According to r2SCAN, InAl₂CrSe₆ (space group C2/c) has an In 5s electron count per atom (filled states) of 1.0, a centroid of the occupied In 5s PDOS (E_VBM = 0) of -6.10 eV, an In 5p electron count per atom (filled states) of 1.6, an Al 3p electron count per atom (filled states) of 1.6, a Cr 3d electron count per atom (filled states) of 4.7 and a centroid of the occupied Cr 3d PDOS (E_VBM = 0) of -2.25 eV.

According to r2SCAN, Ba₂Au₄Sn₃Sb (space group P4̄m2) has a Sn 5p electron count per atom (filled states) of 3.1, an occupied Sn 5p band center relative to the Fermi level of -2.79 eV, a Sb 5s electron count per atom (filled states) of 1.8, an occupied Sb 5s band center relative to the Fermi level of -9.37 eV, a Sb 5p electron count per atom (filled states) of 3.7 and an occupied Sb 5p band center relative to the Fermi level of -3.25 eV.

At the r2SCAN level, rutile TaO2 (space group P42/mnm) shows a Ta 5d electron count per atom (filled states) of 2.7, an occupied Ta 5d band center relative to the Fermi level of -5.57 eV, an O 2p electron count per atom (filled states) of 4.9 and an occupied O 2p band center relative to the Fermi level of -6.33 eV.

At the r2SCAN level, Li₄PdZrO₆ (space group C2) shows a Pd 4d electron count per atom (filled states) of 7.9, a centroid of the occupied Pd 4d PDOS (E_VBM = 0) of -3.61 eV, a Zr 4d electron count per atom (filled states) of 1.8, a centroid of the occupied Zr 4d PDOS (E_VBM = 0) of -3.35 eV, an O 2p electron count per atom (filled states) of 5.0 and a centroid of the occupied O 2p PDOS (E_VBM = 0) of -2.28 eV.

According to r2SCAN, Pt3Ga2As (space group Cmcm) has an As 4s electron count per atom (filled states) of 1.7, an occupied As 4s band center relative to the Fermi level of -11.77 eV, an As 4p electron count per atom (filled states) of 3.4 and an occupied As 4p band center relative to the Fermi level of -4.65 eV.

According to r2SCAN+rVV10, NaBaAgSnSe₄ (space group I4̄) has a Sn 5p electron count per atom (filled states) of 2.1, a Se 4p electron count per atom (filled states) of 4.9 and a centroid of the occupied Se 4p PDOS (E_VBM = 0) of -2.57 eV.

According to r2SCAN, TbCuSb2 (space group P4/nmm) has a Sb 5p electron count per atom (filled states) of 3.6 and an occupied Sb 5p band center relative to the Fermi level of -3.23 eV.

According to r2SCAN, K2La2Ti3O10 (space group I4/mmm) has a Ti 3d electron count per atom (filled states) of 2.0, a centroid of the occupied Ti 3d PDOS (E_VBM = 0) of -2.89 eV, an O 2p electron count per atom (filled states) of 4.9 and a centroid of the occupied O 2p PDOS (E_VBM = 0) of -1.97 eV.

According to r2SCAN, Pd₂AuIn₂ (space group Cmc2₁) has a Pd 4d electron count per atom (filled states) of 9.4, an occupied Pd 4d band center relative to the Fermi level of -2.88 eV, an Au 5d electron count per atom (filled states) of 9.6, an occupied Au 5d band center relative to the Fermi level of -5.04 eV, an In 5s electron count per atom (filled states) of 1.2 and an occupied In 5s band center relative to the Fermi level of -6.04 eV.

At the r2SCAN level, LaAg(SO₄)₂ (space group P1̄) shows a S 3p electron count per atom (filled states) of 1.2, a centroid of the occupied S 3p PDOS (E_VBM = 0) of -7.07 eV, an O 2p electron count per atom (filled states) of 4.8 and a centroid of the occupied O 2p PDOS (E_VBM = 0) of -3.79 eV.

At the r2SCAN level, Cu₂GaSe₃ (space group Cc) shows a Cu 3d electron count per atom (filled states) of 9.7, an occupied Cu 3d band center relative to the Fermi level of -2.20 eV, a Ga 4s electron count per atom (filled states) of 1.1, an occupied Ga 4s band center relative to the Fermi level of -7.55 eV, a Ga 4p electron count per atom (filled states) of 1.7 and a Se 4p electron count per atom (filled states) of 4.7.

At the r2SCAN level, Sr₂Rh₃Pt (space group R3̄m) shows a Rh 4d electron count per atom (filled states) of 8.5, an occupied Rh 4d band center relative to the Fermi level of -1.88 eV, a Pt 5d electron count per atom (filled states) of 9.1 and an occupied Pt 5d band center relative to the Fermi level of -3.08 eV.

According to r2SCAN+rVV10, Rb₂KInCl₆ (space group P2₁/c) has an In 5p electron count per atom (filled states) of 1.4, a Cl 3p electron count per atom (filled states) of 5.6 and a centroid of the occupied Cl 3p PDOS (E_VBM = 0) of -0.80 eV.

According to r2SCAN, KCrSnS4 (space group Pm) has a Sn 5p electron count per atom (filled states) of 2.0, a S 3p electron count per atom (filled states) of 4.7 and a centroid of the occupied S 3p PDOS (E_VBM = 0) of -2.12 eV.

At the r2SCAN level, RbLuP2O7 (space group P21/c) shows a P 3p electron count per atom (filled states) of 1.1, a centroid of the occupied P 3p PDOS (E_VBM = 0) of -5.03 eV, an O 2p electron count per atom (filled states) of 5.0 and a centroid of the occupied O 2p PDOS (E_VBM = 0) of -2.63 eV.

According to r2SCAN, MgMn₆P₄ (space group P6̄m2) has a Mn 3d electron count per atom (filled states) of 5.9, an occupied Mn 3d band center relative to the Fermi level of -2.51 eV, a P 3p electron count per atom (filled states) of 4.0 and an occupied P 3p band center relative to the Fermi level of -4.86 eV.

According to r2SCAN, Y5Fe2Ag2 (space group Cmce) has an Y 4d electron count per atom (filled states) of 2.1, an occupied Y 4d band center relative to the Fermi level of -1.49 eV, a Fe 3d electron count per atom (filled states) of 6.8, an occupied Fe 3d band center relative to the Fermi level of -2.25 eV, an Ag 4d electron count per atom (filled states) of 9.7 and an occupied Ag 4d band center relative to the Fermi level of -5.21 eV.

According to r2SCAN, VAu₂ (space group Immm) has a V 3d electron count per atom (filled states) of 3.9, an occupied V 3d band center relative to the Fermi level of -1.49 eV, an Au 5d electron count per atom (filled states) of 9.7 and an occupied Au 5d band center relative to the Fermi level of -4.91 eV.

At the r2SCAN level, CuCoGeS4 (space group Imma) shows a Ge 4p electron count per atom (filled states) of 2.2, a S 3p electron count per atom (filled states) of 4.6 and a centroid of the occupied S 3p PDOS (E_VBM = 0) of -3.84 eV.

According to r2SCAN, Mg3Zn13 (space group Amm2) has a Zn 3d electron count per atom (filled states) of 10 and an occupied Zn 3d band center relative to the Fermi level of -7.79 eV.

At the r2SCAN level, Rh₂VSn (space group I4/mmm) shows a Sn 5p electron count per atom (filled states) of 2.8 and an occupied Sn 5p band center relative to the Fermi level of -4.05 eV.

At the r2SCAN+rVV10 level, SrCuMnTe₃ (space group Cmcm) shows a Te 5p electron count per atom (filled states) of 4.9 and an occupied Te 5p band center relative to the Fermi level of -2.78 eV.

According to r2SCAN+rVV10, C16H24Br2N4O2S2 (space group P-1) has a N 2p electron count per atom (filled states) of 3.5, a centroid of the occupied N 2p PDOS (E_VBM = 0) of -6.35 eV, a S 3p electron count per atom (filled states) of 3.8, a centroid of the occupied S 3p PDOS (E_VBM = 0) of -4.02 eV, a Br 4p electron count per atom (filled states) of 5.7 and a centroid of the occupied Br 4p PDOS (E_VBM = 0) of -1.00 eV.

According to r2SCAN, Y₂PtGa (space group P4/mmm) has a Ga 4p electron count per atom (filled states) of 2.4 and an occupied Ga 4p band center relative to the Fermi level of -2.17 eV.